[RPBE ΔSCF on r2SCAN+rVV10 geometries] uncovered (110) face of molybdenum, surface Mo atom (bonded to 10 Mo, and to N and Si of the adsorbate; 0.2 Å above the adsorbate-free surface's top heavy atom; one of 2 alike) beside intact adsorbed SiH2(NHtBu)2, adsorbate coverage of 0.65 per nm² (remark: its lab check passed, but had no case like this; at best metastable, as a reacted form is lower): Mo 3d5/2 core-level binding energy (CLBE, Fermi-level reference, aligned to one measured peak) = 227.81 eV, ΔBE(Mo 3d5/2) vs. the substrate peak = -0.09 eV